Calculated properties

r²SCAN with semicore states run on In-Ga-Zn oxide (amorphous, 2:1:1 metal atomic ratio), O atom (bonded to 2 In and 1 Zn at 2.00 to 2.11 Å), non-defective cell, melt-quench realization 1 (remark: such values missed their lab check; a learned potential made the glass; the sign means little, as η is near 1) finished: nuclear quadrupole coupling constant C_Q of ¹⁷O = -2.65 MHz
r²SCAN molecular dynamics run on Si(111), with one CH3 on each top Si atom, recoil ejection of H from the surface, kick along the outward normal to the H atom, which has 1 H-C bond to the surface and is outermost, 1.15 nm² cell at 0 K (remark: not checked against measurements) finished: estimated residual outward kinetic energy of H after escape, for a recoil energy of 5.272 eV = 0.04 eV, estimated residual outward kinetic energy of H after escape, for a recoil energy of 5.562 eV = 0.30 eV, estimated residual outward kinetic energy of H after escape, for a recoil energy of 6.772 eV = 1.60 eV
r2SCAN run on Au impurity at the Σ5 (310)[001] symmetric tilt grain boundary in face-centered cubic Cu, solute coverage of one atom per 0.81 nm² (remark: only its sign was checked against measurements) finished: Rice-Wang ΔW_sep per solute, most favorable free-surface site on either side of the fracture (< 0 embrittling) = 0.03 eV, Δ(2γ_int), solute at its most stable site on either fracture surface = 0.01 J/m^2
transition-state theory with Eckart tunneling on ωB97M-V//ωB97X-D3(BJ) run on the gas-phase ligand exchange Pt(CH3)2(cod) + SiH2Cl2 → Pt(CH3)(cod)Cl + SiH2ClCH3, cod: 1,5-cyclooctadiene (remark: not checked against measurements; part of the path wasn't followed, so the barrier may be higher) finished: log10 k_HPL at 100 °C (k in cm³/molecule/s) = -32.3, log10 k_HPL at 200 °C (k in cm³/molecule/s) = -28.9, log10 k_HPL at 300 °C (k in cm³/molecule/s) = -26.7, log10 k_HPL at 400 °C (k in cm³/molecule/s) = -25.1
ωB97X-D3(BJ) run on Nb(CH3)3Cl2 + HCl → Nb(CH3)2Cl3 + CH4 (gas-phase protonolysis) finished: r(Nb–C) of the reacting bond in the first reactant = 2.13 Å, MBO of the reacting Nb–C bond in reactant 1 = 1.13, Hirshfeld stockholder charge of the first reactant's niobium atom = 0.79 e, length of the hydrogen–chlorine bond that reacts in the second reactant = 1.28 Å, Mayer bond order of the reacting H-Cl bond in the second reactant = 0.99
HSE06 run on ZnInGaO4 (R3m), B_{i} defect, chemical potentials referenced to the elemental phases (remark: a lower state may be missing; not checked against measurements) finished: midgap formation energy = -3.22 eV, most stable charge state with the Fermi level at midgap = 3 e, charge-state +3 formation energy (EF at the VB maximum) = -7.78 eV
r²SCAN+rVV10//rev-vdW-DF2 run on the reaction cyclo[CH(O)CHCH2CH2CHCH]* → chd* + O* on Rh(211), chd: 1,3-cyclohexadiene (remark: not checked against measurements; the slab's lower magnetic state isn't used) finished: reaction energy for separately adsorbed reactants and products = -1.41 eV
binary-encounter-Bethe (BEB) theory on Hartree-Fock orbitals with an ωB97M-V threshold run on gaseous SnMeCl3, name: trichloro(methyl)tin (remark: not checked against measurements) finished: maximum total ionisation cross section by electron impact = 15.0 Å², energy of the electron-impact ionisation cross-section maximum = 70 eV